First-principles data

With r2SCAN+rVV10, we obtain for a neutral Zn atom on In's site in clean InP(001)-2×4 with mixed dimers (2.77 nm² cell) a mean Zn–host bond length with Zn in the top atomic layer of 2.59 Å, a mean length of the Zn atom's bonds to the host (in the second atomic layer (a fourfold site next to two cations)) of 2.55 Å, a mean length of the Zn atom's bonds to the host (in the second atomic layer (a threefold site next to one cation)) of 2.46 Å, a mean length of the Zn atom's bonds to the host (in the fourth atomic layer) of 2.42 Å and a mean Zn-host bond distance (Zn in the 6th atomic layer) of 2.39 Å.